DFT results

zinc monoxide (ZnO), (Cu_Zn–N_O) defect complex, charge +3, spin 1/2, about Cs symmetry, nucleus: O with 4 Zn at 1.91 to 2.10 Å, 4.01 Å from the atom with the most spin / r²SCAN on HSE06 geometries (remark: may be spin-contaminated) / ¹⁷O NQCC: -0.94 MHz / Voronoi spin population of the atom: -0.008 electrons
isolated Cr adatom on Ni(100) / r²SCAN+rVV10 (remark: this method missed its lab check on barriers) / ΔE_hop, easy direction: 0.403 eV